With DFT-PBEsol, we obtain for a neutral Pt vacancy defect (VPt) in cubic MgYPt2 [Fm-3m] (pure-element reservoirs, 32-atom supercell) (remark: doubtful) a defect formation energy of 1.38 eV.
Calculations on trigonal Ta4Nb2C3 [P3m1] with hybrid DFT (HSE06) yield a density of states within about 0.4 eV of the Fermi level of 0.216 states/eV per atom.
Calculations on a neutral Ta vacancy in Ta2CrFe [Fm-3m] (32-atom cell) with DFT-PBEsol yield a mean outward shift of the defect site's first shell of neighbours of 0.029 Å and a largest shift of a host atom of 0.076 Å.
With DFT (r2SCAN), we obtain for the (11-20) face of hexagonal Zr2NiP2 [P6_3/mmc] (7.5 Å thick layer) a surface energy of 2.10 J/m².